{"formula": "amorphous SiC:H dielectric whose H atomic fraction is 42% (represented by Si40C44H60)", "case": "reaction Si-Si + HF → Si-F + H-Si of one molecule with one Si-Si bond, at one 2.21 Å bond picked as typical, with the attacked Si bonded to 1 H, 2 C and 1 Si, and the leaving Si to 3 C and 1 Si at angles of 88°, 100° and 115° to the bond, in the product", "xc": "r2SCAN+rVV10", "remark": "the glass is a bond-switching model; other bonds change too; the attacked bond doesn't fully break", "net charge on the attacked Si by Bader partitioning [e]": 2.84, "AIM charge on the departing silicon atom [e]": 2.71, "AIM charge on the fluorine atom from the reactant molecule [e]": -0.87, "QTAIM charge of the transferred H atom [e]": -0.74}
{"formula": "hydrogenated amorphous silicon carbonitride (SiCN:H) with 39% H (modelled as Si36N22C28H54)", "case": "reaction Si-CH3 + HBr → Si-Br + CH4 of one molecule with one Si-CH3 bond, at one 1.87 Å bond picked for a low transition state, with the attacked Si bonded to 1 N and 3 C, and the leaving C to 3 H and 1 Si at angles of 111°, 111° and 112° to the bond, before the molecule comes", "xc": "r2SCAN+rVV10", "remark": "the glass is a bond-switching model", "net charge on the attacked Si by Bader partitioning [e]": 2.88, "AIM charge on the departing carbon atom [e]": -0.70}
{"formula": "hydrogenated amorphous silicon nitride (a-SiN:H, 20 at.% H, Si44N62H26 supercell)", "case": "reaction Si-H + HBr → Si-Br + H2 of one molecule with one Si-H bond, at one 1.48 Å bond picked for a low product, with the attacked Si bonded to 1 H and 3 N, and the leaving H to 1 Si, in the product", "xc": "r2SCAN+rVV10", "remark": "the glass is a bond-switching model", "net charge on the attacked Si by Bader partitioning [e]": 2.96, "AIM charge on the bromine atom from the reactant molecule [e]": -0.71}
{"formula": "7 at.% F-doped silica glass (SiOF) modeled as Si36F8O68", "case": "reaction Si-O + H2 → Si-H + H-O of one molecule with one Si-O bond, with the unreacted molecule near a typical 1.62 Å bond between the Si to be attacked (4 O neighbors) and the leaving O (2 Si neighbors, bond angle 128°)", "xc": "r2SCAN+rVV10", "remark": "the glass is a bond-switching model", "net charge on the attacked Si by Bader partitioning [e]": 3.27, "AIM charge on the departing oxygen atom [e]": -1.63, "partial charge (Bader) on the attacking H of the molecule [e]": -0.04, "QTAIM charge of the transferred H atom [e]": 0.04}
{"formula": "a-SiCN:H with 21 at.% H (modeled as Si46N32C26H28)", "case": "reaction Si-H + HF → Si-F + H2 of one molecule with one Si-H bond, at one 1.49 Å bond picked as typical, with the attacked Si bonded to H at 1.49, N at 1.81, C at 1.94 and C at 2.13 Å, and the leaving H to 1 Si, in the product", "xc": "r2SCAN+rVV10", "remark": "the glass is a bond-switching model", "net charge on the attacked Si by Bader partitioning [e]": 2.81, "AIM charge on the fluorine atom from the reactant molecule [e]": -0.88}
{"formula": "organosilicate glass (SiCOH) with one methyl group to three Si (modelled as Si30C10O55H30)", "case": "reaction Si-CH3 + NH3 → Si-NH2 + CH4 of one molecule with one Si-CH3 bond, at one 1.83 Å bond picked as typical, with the attacked Si bonded to 3 O and 1 C, and the leaving C to 3 H and 1 Si at angles of 110°, 111° and 111° to the bond, in the product", "xc": "r2SCAN+rVV10", "remark": "the glass is a bond-switching model", "net charge on the attacked Si by Bader partitioning [e]": 3.23, "AIM charge on the nitrogen atom from the reactant molecule [e]": -1.66}
{"formula": "organosilicate glass (SiCOH) with 25% of its bridges as Si-CH2-Si (Si32C16O48H32 model)", "case": "reaction Si-O + HF → Si-F + H-O of one molecule with one Si-O bond, at one 1.62 Å bond picked for a low transition state, with the attacked Si bonded to 3 O and 1 C, and the leaving O to 2 Si at an angle of 127° to the bond, before the molecule comes", "xc": "r2SCAN+rVV10", "remark": "the glass is a bond-switching model", "net charge on the attacked Si by Bader partitioning [e]": 3.15, "AIM charge on the departing oxygen atom [e]": -1.64}
{"formula": "a-SiBCN (8 at.% H, Si28B24N54C8H10 supercell)", "case": "reaction Si-N + H2O → Si-OH + H-N of one molecule with one Si-N bond, initial state with the molecule next to one 1.84 Å bond chosen for a low-lying saddle point, target Si bound to 4 N, departing N bound to 3 Si at 108° and 129° from the bond", "xc": "r2SCAN+rVV10", "remark": "the glass is a bond-switching model", "net charge on the attacked Si by Bader partitioning [e]": 3.07, "AIM charge on the departing nitrogen atom [e]": -2.27, "AIM charge on the oxygen atom from the reactant molecule [e]": -1.29, "QTAIM charge of the transferred H atom [e]": 0.65}
{"formula": "phosphosilicate glass with one P to eight Si (modelled as Si32P4O74)", "case": "reaction Si-O + NH3 → Si-NH2 + H-O of one molecule with one Si-O bond, at one 1.6 Å bond picked as typical, with the attacked Si bonded to 4 O, and the leaving O to 2 Si at an angle of 161° to the bond, with the molecule beside it, before it reacts", "xc": "r2SCAN+rVV10", "remark": "the glass is a bond-switching model", "net charge on the attacked Si by Bader partitioning [e]": 3.27, "AIM charge on the departing oxygen atom [e]": -1.63, "AIM charge on the nitrogen atom from the reactant molecule [e]": -1.19, "QTAIM charge of the transferred H atom [e]": 0.40}
{"formula": "Si28B6P4O75 model of BPSG with three B and two P for every 14 Si", "case": "reaction Si-O + H2 → Si-H + H-O of one molecule with one Si-O bond, at the TS for cleavage of one typical Si–O bond (length 1.62 Å, Si–O–Si angle 136°, Si center bound to 4 O, departing O to 2 Si)", "xc": "r2SCAN+rVV10", "remark": "the glass is a bond-switching model", "net charge on the attacked Si by Bader partitioning [e]": 3.20, "AIM charge on the departing oxygen atom [e]": -1.52, "partial charge (Bader) on the attacking H of the molecule [e]": -0.54, "QTAIM charge of the transferred H atom [e]": 0.48}
{"formula": "amorphous SiOCN with 11% H (modelled as Si40O40N18C10H14)", "case": "reaction Si-N + H2O → Si-OH + H-N of one molecule with one Si-N bond, at one 1.73 Å bond picked as typical, with the attacked Si bonded to 2 O, 1 N and 1 C, and the leaving N to 3 Si at angles of 116° and 118° to the bond, at the transition state", "xc": "r2SCAN+rVV10", "remark": "the glass is a bond-switching model; the attacked bond doesn't fully break; a higher saddle may lie on the way", "net charge on the attacked Si by Bader partitioning [e]": 3.10, "AIM charge on the departing nitrogen atom [e]": -2.17, "AIM charge on the oxygen atom from the reactant molecule [e]": -1.33, "QTAIM charge of the transferred H atom [e]": 0.55}
{"formula": "SiCO glass without hydrogen (carbon content 9 at.%, represented by Si42C10O64)", "case": "reaction Si-O + HCl → Si-Cl + H-O of one molecule with one Si-O bond, with the unreacted molecule near a typical 1.63 Å bond between the Si to be attacked (4 O neighbors) and the leaving O (2 Si neighbors, bond angle 134°)", "xc": "r2SCAN+rVV10", "remark": "the glass is a bond-switching model", "net charge on the attacked Si by Bader partitioning [e]": 3.26, "AIM charge on the departing oxygen atom [e]": -1.64, "AIM charge on the chlorine atom from the reactant molecule [e]": -0.45, "QTAIM charge of the transferred H atom [e]": 0.43}
{"formula": "non-crystalline ZrSiO4", "case": "reaction Si-O + H2O → Si-OH + H-O of one molecule with one Si-O bond, at one 1.62 Å bond picked for a low product, with the attacked Si bonded to 4 O, and the leaving O to 1 Si and 2 Zr at angles of 90° and 171° to the bond, in the product", "xc": "r2SCAN+rVV10", "remark": "a learned potential made the glass; other bonds change too; the attacked bond doesn't fully break", "net charge on the attacked Si by Bader partitioning [e]": 3.24, "AIM charge on the departing oxygen atom [e]": -1.47, "AIM charge on the oxygen atom from the reactant molecule [e]": -1.43, "QTAIM charge of the transferred H atom [e]": 0.68}
{"formula": "amorphous Na2Si2O5", "case": "reaction Si-O + H2O → Si-OH + H-O of one molecule with one Si-O bond, at one 1.56 Å bond picked as typical, with the attacked Si bonded to 4 O, and the leaving O to 1 Si and 3 Na at angles of 112°, 113° and 144° to the bond, before the molecule comes", "xc": "r2SCAN+rVV10", "remark": "a learned potential made the glass", "net charge on the attacked Si by Bader partitioning [e]": 3.22, "AIM charge on the departing oxygen atom [e]": -1.60}
{"formula": "OSG (SiCOH) with one methyl group per Si atom (modeled as Si22C22O33H66)", "case": "reaction Si-O + H2 → Si-H + H-O of one molecule with one Si-O bond, pre-reaction complex at one representative 1.63 Å Si–O bond, attacked Si coordinated by 3 O and 1 C, leaving O by 2 Si, Si–O–Si angle 148°", "xc": "r2SCAN+rVV10", "remark": "the glass is a bond-switching model", "net charge on the attacked Si by Bader partitioning [e]": 3.15, "AIM charge on the departing oxygen atom [e]": -1.65, "partial charge (Bader) on the attacking H of the molecule [e]": -0.03, "QTAIM charge of the transferred H atom [e]": 0.02}
{"formula": "porous OSG (SiCOH) with CH3/Si = 2/3 (Si27C18O45H54 cell)", "case": "reaction Si-CH3 + H2 → Si-H + CH4 of one molecule with one Si-CH3 bond, at the TS, single site selected for low E_TS, initial d(Si–C) = 1.84 Å, attacked Si bonded to 3 O + 1 C, leaving C to 3 H + 1 Si at θ = 109°, 111°, 112° from this bond", "xc": "r2SCAN+rVV10", "remark": "the glass is a bond-switching model; other bonds change too", "net charge on the attacked Si by Bader partitioning [e]": 3.19, "AIM charge on the departing carbon atom [e]": -0.52, "partial charge (Bader) on the attacking H of the molecule [e]": -0.52, "QTAIM charge of the transferred H atom [e]": 0.12}
{"formula": "amorphous Hf2Si2O5N2", "case": "reaction Si-N + HF → Si-F + H-N of one molecule with one Si-N bond, at one 1.68 Å bond picked as typical, with the attacked Si bonded to 3 O and 1 N, and the leaving N to 2 Si and 1 Hf at angles of 117° and 121° to the bond, before the molecule comes", "xc": "r2SCAN+rVV10", "remark": "a learned potential made the glass", "net charge on the attacked Si by Bader partitioning [e]": 3.20, "AIM charge on the departing nitrogen atom [e]": -2.16}
{"formula": "amorphous Si44O66 (SiOₓ, x = 1.5)", "case": "reaction Si-O + H2O → Si-OH + H-O of one molecule with one Si-O bond, at a single typical bond 1.64 Å long, where the attacked silicon has 4 Si–O bonds and the leaving oxygen has 2 O–Si bonds 124° apart, ahead of the molecule's arrival", "xc": "r2SCAN+rVV10", "remark": "the glass is a bond-switching model", "net charge on the attacked Si by Bader partitioning [e]": 3.25, "AIM charge on the departing oxygen atom [e]": -1.64}
{"formula": "non-crystalline Si2N2O", "case": "reaction Si-O + HBr → Si-Br + H-O of one molecule with one Si-O bond, after reaction at a typical Si–O bond with length 1.6 Å and Si–O–Si angle 145°, attacked Si initially having 3 O and 1 N neighbors, leaving O having 2 Si", "xc": "r2SCAN+rVV10", "remark": "a learned potential made the glass; other bonds change too; the attacked bond doesn't fully break", "net charge on the attacked Si by Bader partitioning [e]": 3.13, "AIM charge on the departing oxygen atom [e]": -1.52, "AIM charge on the bromine atom from the reactant molecule [e]": -0.68, "QTAIM charge of the transferred H atom [e]": 0.66}
{"formula": "BSG (Si30B8O72, B:Si = 4:15)", "case": "reaction Si-O + H2O → Si-OH + H-O of one molecule with one Si-O bond, post-reaction structure for a 1.63 Å scissile bond chosen as representative, where the attacked silicon had 4 O ligands and the leaving oxygen bound 2 Si at 140° to the bond", "xc": "r2SCAN+rVV10", "remark": "the glass is a bond-switching model", "net charge on the attacked Si by Bader partitioning [e]": 3.26, "AIM charge on the departing oxygen atom [e]": -1.48, "AIM charge on the oxygen atom from the reactant molecule [e]": -1.50, "QTAIM charge of the transferred H atom [e]": 0.68}
{"formula": "non-crystalline HfSiO4", "case": "reaction Si-O + H2O → Si-OH + H-O of one molecule with one Si-O bond, at one 1.68 Å bond picked for a low product, with the attacked Si bonded to 4 O, and the leaving O to 2 Si at an angle of 130° to the bond, with the molecule beside it, before it reacts", "xc": "r2SCAN+rVV10", "remark": "a learned potential made the glass; other bonds change too", "net charge on the attacked Si by Bader partitioning [e]": 3.23, "AIM charge on the departing oxygen atom [e]": -1.64, "AIM charge on the oxygen atom from the reactant molecule [e]": -1.31, "QTAIM charge of the transferred H atom [e]": 0.68}
{"formula": "non-crystalline Si4O5N2", "case": "reaction Si-O + H2O → Si-OH + H-O of one molecule with one Si-O bond, activated complex for one scissile bond of 1.65 Å, chosen for a low-energy TS, Si under attack linked to 2 O and 2 N, leaving-group O linked to 2 Si at 91° to that bond", "xc": "r2SCAN+rVV10", "remark": "a learned potential made the glass; the highest of 2 saddles", "net charge on the attacked Si by Bader partitioning [e]": 3.18, "AIM charge on the departing oxygen atom [e]": -1.55, "AIM charge on the oxygen atom from the reactant molecule [e]": -1.42, "QTAIM charge of the transferred H atom [e]": 0.63}
{"formula": "amorphous Si52N56H16 (a model of Si-rich SiN:H at 13 at.% H concentration)", "case": "reaction Si-H + HF → Si-F + H2 of one molecule with one Si-H bond, at one 1.48 Å bond picked as typical, with the attacked Si bonded to 1 H and 3 N, and the leaving H to 1 Si, with the molecule beside it, before it reacts", "xc": "r2SCAN+rVV10", "remark": "the glass is a bond-switching model", "net charge on the attacked Si by Bader partitioning [e]": 2.98, "AIM charge on the departing hydrogen atom [e]": -0.65, "AIM charge on the fluorine atom from the reactant molecule [e]": -0.80, "QTAIM charge of the transferred H atom [e]": 0.74}
{"formula": "amorphous SiO2 with one OH group per six Si atoms (Si36O75H6 model)", "case": "reaction Si-O + H2 → Si-H + H-O of one molecule with one Si-O bond, at one 1.63 Å bond picked for a low product, with the attacked Si bonded to 4 O, and the leaving O to 2 Si at an angle of 125° to the bond, at the transition state", "xc": "r2SCAN+rVV10", "remark": "the glass is a bond-switching model", "net charge on the attacked Si by Bader partitioning [e]": 3.21, "AIM charge on the departing oxygen atom [e]": -1.55, "partial charge (Bader) on the attacking H of the molecule [e]": -0.61, "QTAIM charge of the transferred H atom [e]": 0.56}